Calculations on thermal ALD of TiSi2 on Si-terminated C54-TiSi2(111) from Ti(N(CH3)2)3Cp, then SiH3CH3 (doses: 10 Pa for 2 s then 100 Pa for 10 s, with 5 s purges) with a mean-field microkinetic model on optB88-vdW//rev-vdW-DF2 (worse than guessing on published processes) (remark: this model missed its lab check; the model has no sink for the precursor's carbon, so any that stays limits growth; saturation is unsure, as dense layers rebuild the surface; no growth of TiSi2, with solid SiC favoured; that may be false, as this functional puts deposition too far uphill; not yet steady) yield a net Si gain per ALD cycle at a substrate temperature of 400 °C of 0.00 atoms/nm² and a net Ti gain per ALD cycle at a substrate temperature of 400 °C of 0.00 atoms/nm².

Calculations on the thermal ALD cycle WBr5 → purge → SiH3CH3 → purge for WSi2 on Si-terminated WSi2(112) of the tetragonal phase (doses: 10 Pa for 2 s then 100 Pa for 10 s, with 5 s purges) with a mean-field microkinetic model on rev-vdW-DF2 (worse than guessing on published processes) (remark: this model missed its lab check; growth from the precursor alone may be false; some by-products' volatility is assumed; saturation is unsure, as dense layers rebuild the surface; by-products leave only because the model's crowding weakens their binding; self-limited growth, with solid C favoured; the amount may depend on the film's assumed reach) yield a net Si gain per ALD cycle at a substrate temperature of 300 °C of 4.5 atoms/nm², a net W gain per ALD cycle at a substrate temperature of 300 °C of 2.3 atoms/nm², a net Si gain per ALD cycle at a substrate temperature of 400 °C of 14 atoms/nm² and a net W gain per ALD cycle at a substrate temperature of 400 °C of 7.0 atoms/nm².